crystal & system & theory & net Bader charge of the reacting As atom at the saddle point [e] & net Bader charge of the reacting Ga atom at the saddle point [e] & net Bader charge of the reacting Sb atom at the saddle point [e] & net Bader charge of the reacting H atom at the saddle point [e] \\
\hline
clean (110) face of GaAs & reaction SbH3(g) → SbH2* + H* (dissociative adsorption; SbH2 goes to the Ga atom and H to the As atom) at two bonded surface atoms (bare Ga and bare As), 1.35 nm² cell & r²SCAN+rVV10 & -0.50 & 0.67 & 0.65 & -0.22 \\